DFT results

Q: What does r2SCAN give for interstitial Cl in amorphous InGaZnO4 (cooled at 3 K/ps) (charge -1, as a chloride ion, with Cl bonded to In at 2.64 Å, Ga at 2.65 Å) (remark: a learned potential made the glass)?
A: The highest harmonic frequency from a partial Hessian of the defect atoms only is 212 cm-1 and the Bader charge q_Bader of that Cl is -0.69 e.

Q: What does DD-r²SCAN give for V_O–N_O in theta-alumina [C2/m] (in its lowest form at each charge) (remark: not checked against measurements)?
A: The charge-state -1 relaxation volume, Fermi level pinned to the valence band edge is 1.6 Å3, the relaxation volume in charge state -1 with the Fermi level at the conduction band minimum is -5.6 Å3, the formation energy shift per percent of tensile biaxial (001) strain, q = -1, at EF = EV is -16 meV/% and the strain sensitivity of the charged-state formation energy at the VBM, q = -1, uniaxial tensile stress along [100], signed per unit tensile strain is -47 meV/%.

Q: What does r²SCAN + T-matrix and Boltzmann transport give for Ru on Al's site in wurtzite AlN [P63mc] (charge +1, no free-carrier scattering, 1e20 defects/cm³, averaged over directions) (remark: this method missed its lab check on dopants that give free carriers; the defect's scattering is probably a little low)?
A: The lattice thermal conductivity κL at 300 K including only the force-constant perturbation of the defect is 209 W m⁻¹ K⁻¹.

Q: What does transition-state theory on rev-vdW-DF2//r²SCAN+rVV10 give for RuO4 adsorbed on a full inhibitor layer of 3-hexyne (bound by hexyne → C6H9* + ½ H2; 2.7 per nm²) on clean Cu(111) (1.48 nm² cell) (remark: not checked against measurements; the inhibitors move aside, over an unknown barrier; with estimated vibrations)?
A: The Arrhenius E_des for intact molecular desorption at 250 °C is 2.52 eV, the decadic logarithm of the molecular desorption rate constant in s⁻¹ at 150 °C is -13.0, the decadic logarithm of the molecular desorption rate constant in s⁻¹ at 250 °C is -7.3 and the decadic logarithm of the molecular desorption rate constant in s⁻¹ at 350 °C is -3.4.

Task: estimate the HSE06 ΔSCF on r²SCAN+rVV10 geometries result for an Al atom (in AlCl2; bonded to 2 Cl, and to 2 O of the surface) of the adsorbed product of the step O-H* + AlCl3 → O-AlCl2* + HCl on hydroxylated α-cristobalite SiO2(101) (single silanols, 4.9 OH/nm²) (coverage 0.61 per nm²) (remark: its lab check passed, but had no case like this; its calibration, in a metal, may not carry over; the product may have lower forms).
Answer: Al 2p3/2 BE (vs. E_vac of the adsorbate-free surface, one-point calibration to experiment) 81.00 eV

Q: What does rev-vdW-DF2 with HSE06 band edges give for the Ti_Zr defect in ordered Hf0.5Zr0.5O2 [Cmmm] (with the pure elements as reservoirs) (remark: not checked against measurements)?
A: The defect formation enthalpy with the Fermi energy at midgap is 1.27 eV and the lowest-formation-energy charge state at midgap is 0.00 e.

Task: estimate the r²SCAN+rVV10 result for the reaction O-H* + HfCpCl3 → O-HfCl3* + CpH (HfCpCl3 = trichloro(cyclopentadienyl)hafnium) on native oxide of molybdenum, modeled as amorphous MoO3 with 4.1 OH per nm² (1.46 nm² cell) (remark: not checked against measurements; one patch of a glass that a learned potential made).
Answer: energy change of reaction from isolated reactants to adsorbed products -0.52 eV, energy of the separated products relative to the separated reactants -0.06 eV, ΔE, separated reactants → separated products, annealed surface -0.37 eV and ΔE_des (gaseous product) 0.46 eV

Q: What does HSE06 + Boltzmann transport with a constant mean free path give for anti-NiAs-type niobium nitride (r2SCAN structure) (remark: not checked against measurements)?
A: The orbital magnetoresistance with the field perpendicular to the current (three-axis average, field × mean free path = 100 T nm) is 0.36 %, the orbital magnetoresistance with the field perpendicular to the current (three-axis average, field × mean free path = 1000 T nm) is 25 %, the longitudinal orbital magnetoresistance Δρ/ρ at Bℓ = 100 T nm, averaged over three axes is 0.015 % and the longitudinal orbital magnetoresistance Δρ/ρ at Bℓ = 1000 T nm, averaged over three axes is 0.69 %.

Task: estimate the optB88-vdW//rev-vdW-DF2 result for the CHCHCHCHCHO* + O* → CHCHCHCHCO* + OH* step on the (0001) surface of Co (remark: the same calculation in rev-vdW-DF2 missed its lab check).
Answer: Ea relative to separately adsorbed reactants 1.17 eV

Q: What does LC-ωPBE-D3(BJ)/SMD//B3LYP-D4 with no outer waters give for the aqueous equilibrium [Zr(C2O4)(OH)2(H2O)3] + C2H2O4 ⇌ [Zr(C2O4)2(H2O)4] + H2O (ligand, in any protonation state: oxalate) (remark: not checked against measurements, and ωB97M-V/SMD's mean absolute error on binding constants is 8.1 log units)?
A: The base-10 logarithm of the equilibrium constant at 25 °C is 10.3.

Q: What does r²SCAN on HSE06 geometries give for the Mn_Si defect in silicon-I (charge -2, spin 5/2, about Td symmetry, nucleus: Si with 4 Si at 2.35 to 2.36 Å, 7.71 Å from the atom with the most spin, mean of 12 alike) (remark: the isotropic part lacks core polarization)?
A: The isotropic part of the ²⁹Si hyperfine tensor is -0.90 MHz and the ²⁹Si anisotropic hyperfine parameter b (with A∥ = a + 2b) is -0.15 MHz.

Q: What does DD-PBE0 on HSE06 geometries give for H_i–V_N in β-silicon nitride (charge -3, spin 1/2, on the N site with 3 Si at a mean 1.74 Å, about Cs symmetry, nucleus: Si with 3 N at 1.83 Å and 1 Si at 2.38 Å, 2.38 Å from the atom with the most spin, mean of 2 alike)?
A: The Voronoi spin population of the atom is 0.194 electrons.